WC-type NbN | DFT (LDA) | electronic DOS in a window of about ±0.2 eV centered on the Fermi energy: 0.123 states/eV per atom